We ran PBEsol on As substituting for Te in a sheet of Hf3S2Se2Te2 (1 in 6) and found that its substitution energy is 0.87 eV. When substitutional Al on the Cu site (Al_Cu) in Cu2CaO3 (Pmmn) (on 1 of 8 sublattice sites) is calculated with PBE, the substitution energy is -4.62 eV. When substitutional S on the P site (S_P) in MoP (P3m1) (on 1 of 18 sublattice sites) is calculated with r²SCAN, the substitution energy is 0.48 eV. When substitutional Nb on the Hf site (Nb_Hf) (site 3 of 4) in ordered HfS0.5Se0.75Te0.75 (P3m1) (on 1 of 12 sublattice sites) is calculated with PBE (remark: doubtful: it includes the strain energy of another functional's geometry), the substitution energy is 1.80 eV. When Mg substituting for Ag in Pt2AgZn (P4/mmm) (1 in 8) is calculated with PBE, the substitution energy is -1.94 eV. When substitutional Se on the S site (Se_S) (site 1 of 5) in ordered MoS1.25Te0.75 (P3m1) (on 1 of 20 sublattice sites) is calculated with r²SCAN (remark: doubtful: it includes the strain energy of another functional's geometry), the substitution energy is 0.23 eV. We ran PBE on substitutional Ge on the In site (Ge_In) in InGa2N3 (P3m1) (on 1 of 4 sublattice sites) (remark: doubtful: it includes the strain energy of another functional's geometry) and found that its substitution energy is -0.28 eV. We ran LDA on Sn substituting for In (next to 1 As and 3 Sb) in In2AlGaSb3As (P1) (1 in 8) (remark: doubtful: it includes the strain energy of another functional's geometry) and found that its substitution energy is 0.71 eV.